Simulation summary

Formula & Symmetry & Case & Theory & Calculated energy gap [eV] \\
\hline
Sn$_{2}$SiGeO$_{8}$ & No. 44 & - & PBEsol & 1.64 \\
HZO & No. 7 & - & PBE & 4.07 \\
Nb$_{3}$Hf$_{3}$C$_{4}$ & No. 156 & - & optB88-vdW & 0.00 \\
In$_{4}$AsSb$_{3}$ & No. 38 & - & SCAN & 0.00 \\
titanium orthosilicate & No. 65 & - & GW (G0W0@PBEsol) & 2.89 \\
ZnCdS$_{2}$ & No. 160 & ε$_{biax}$ = -1.5% in the (10-10) plane, all other strains zero & HSE06@PBE & 2.45 \\
C$_{5}$SnN$_{8}$ & No. 82 & external pressure of 6 GPa & PBE & 1.15 \\
Bi$_{4}$NiCr$_{3}$ & No. 164 & - & r²SCAN & 0.00 \\